DFT results

Within r²SCAN, Nb5Ru (space group P4/mmm) is found to have a D(E) averaged from about 0.4 eV below to about 0.4 eV above E_F of 0.798 states/eV per atom.
trigonal SiTe (silicon monotelluride) (space group P-3m1) was studied in rVV10 (remark: doubtful), where its D(E) averaged from about 0.4 eV below to about 0.4 eV above E_F equals 0.183 states/eV per atom.
Within vdW-DF, W substituting for Mo in ZrMoSi (space group Pnma) (12.5% W) is found to have a D(E) averaged from about 0.4 eV below to about 0.4 eV above E_F of 0.473 states/eV per atom.
orthorhombic MoAg3S4 (space group Fmm2) was studied in r²SCAN, where its D(E) averaged from about 0.4 eV below to about 0.4 eV above E_F equals 0.411 states/eV per atom.
Within MVS, indium-site thallium (TlIn) (site 1 of 2) in tetragonal MgRh4In3 (space group I4/mmm) (with 8.33% thallium) is found to have a D(E) averaged from about 0.4 eV below to about 0.4 eV above E_F of 0.249 states/eV per atom.
cubic Mg4Pt4Zn3In (space group P-43m) was studied in r²SCAN+D3(BJ)-ATM (remark: doubtful), where its D(E) averaged from about 0.4 eV below to about 0.4 eV above E_F equals 0.360 states/eV per atom and its mixing enthalpy with respect to F-43m MgPtIn and F-43m MgPtZn equals 22.34 meV per atom.
Sulfur-site arsenic (As(S)) (site 4 of 4) in triclinic WVS2Se2 (space group P1) (1 out of 8) was studied in LDA (remark: doubtful: the cell may not be fully relaxed), where its D(E) averaged from about 0.4 eV below to about 0.4 eV above E_F equals 0.595 states/eV per atom.
Within r²SCAN+SOC, hcp elemental silver is found to have a D(E) averaged from about 0.4 eV below to about 0.4 eV above E_F of 0.267 states/eV per atom.
Rhodium-site palladium (PdRh) in monoclinic IrRh2Co4 (space group C2/m) (1 out of 10) was studied in HSE, where its D(E) averaged from about 0.4 eV below to about 0.4 eV above E_F equals 0.395 states/eV per atom, its spin polarisation in the vicinity of the Fermi level equals -38.48 %, its net μ_spin per cell equals 52.83 μ_B and its largest atomic spin magnetic moment equals 2.355 μ_B.
IrRh4 (space group R-3m) was studied in GGA-PBEsol, where its D(E) averaged from about 0.4 eV below to about 0.4 eV above E_F equals 1.246 states/eV per atom.
Neutral antisite iridium on the gallium sublattice (IrGa) (site 1 of 2) in tetragonal MgScIr4Ga2 (space group P4/mmm) (32 atoms per supercell) was studied in MS1, where its D(E) averaged from about 0.4 eV below to about 0.4 eV above E_F equals 0.361 states/eV per atom.
Neutral antisite silicon on the nickel sublattice (SiNi) (4-fold site) in tetragonal LaNi2Si2 (space group P4/nmm) (30 atoms per supercell) was studied in vdW-DF3-opt1, where its D(E) averaged from about 0.4 eV below to about 0.4 eV above E_F equals 0.525 states/eV per atom.